Computed values

formula; symmetry; system; method; result
Rh8Ir; I4/mmm; at 4 GPa; r2SCAN; "lattice parameter a 8.047 Å; unit-cell parameter c 3.793 Å; density ρ 13.73 g/cm3; mean nearest-neighbor separation 2.672 Å; mean distance d_avg of the 12 nearest atoms from the Ir site 2.675 Å"
cubic Mo15Co; #221; -; EAM (force field); "arithmetic mean of the Voigt and Reuss shear moduli 116.5 GPa; E_Hill 301.5 GPa; elastic tensor component C11 413.6 GPa; elastic tensor component C12 158.5 GPa; elastic tensor component C44 109.7 GPa; Poisson's ratio (Voigt–Reuss–Hill average) 0.294"
rhombohedral NaYO2; #166; -; SCAN0; calculated band gap 7.22 eV
tetragonal Na3CrO4; #121; -; HSE06; largest local spin magnetic moment μ_spin 0.981 Bohr magnetons
cubic Ca6HfS8; #225; +3% uniaxial deformation along [111]; PBEsol; atomic volume 23.7 Å3/atom
orthorhombic MgSc5Ni3Ag3; #44; -; PET-OMat-S (machine-learned potential); "arithmetic mean of the Voigt and Reuss shear moduli 27.64 GPa; E_Hill 74.68 GPa; Poisson's ratio (Voigt–Reuss–Hill average) 0.351; polycrystalline longitudinal sound velocity 4.555 km s⁻¹; polycrystalline transverse sound velocity 2.183 km s⁻¹; Debye temperature from elastic wave velocities 279.6 K"
cubic PuRh3; #221; biaxial ε_∥ = +2%, (110) plane; r2SCAN; "density ρ 14.36 g/cm3; mean nearest-neighbor separation 2.757 Å; shortest Pu nearest-neighbour distance 2.757 Å; first-shell Pu bond distance (max.) 2.863 Å; strain perpendicular to the (110) plane -1.765 %"
Cu7AuIn; Imm2; -; TM; DOS within ~0.2 eV of E_F 0.304 states/eV per atom